ZrSe$_2$ (zirconium diselenide), atomically thin sheet
functional: GFN1-xTB (tight binding)
in-plane ⟨Y$_{2D}$⟩: 44.80 N/m

InSe (indium monoselenide), atomically thin sheet
functional: GGA-PBEsol
in-plane ⟨Y$_{2D}$⟩: 51.05 N/m

CdI$_2$ (cadmium iodide), atomically thin sheet
functional: GGA-PBEsol
in-plane ⟨Y$_{2D}$⟩: 24.68 N/m

TlF, sheet
functional: DFT-LDA
in-plane ⟨Y$_{2D}$⟩: 25.84 N/m

CdF$_2$ (cadmium fluoride), atomically thin sheet
functional: r²SCAN
in-plane ⟨Y$_{2D}$⟩: 41.18 N/m

SnHgSe$_2$, atomically thin sheet
functional: r²SCAN
in-plane ⟨Y$_{2D}$⟩: 26.61 N/m

CdBr2, sheet
functional: r²SCAN
in-plane ⟨Y$_{2D}$⟩: 26.13 N/m

ZnCl$_2$ (zinc chloride), atomically thin sheet
functional: r²SCAN
in-plane ⟨Y$_{2D}$⟩: 35.85 N/m

ZrS$_2$ (zirconium disulfide), atomically thin sheet
functional: DFT-LDA
in-plane ⟨Y$_{2D}$⟩: 78.72 N/m

ZrNI, sheet
functional: GGA-PBEsol
in-plane ⟨Y$_{2D}$⟩: 148.4 N/m

GaB$_3$N$_2$P$_2$, atomically thin sheet
functional: r²SCAN
in-plane ⟨Y$_{2D}$⟩: 192.9 N/m

YTeCl, atomically thin sheet
functional: r²SCAN
in-plane ⟨Y$_{2D}$⟩: 35.02 N/m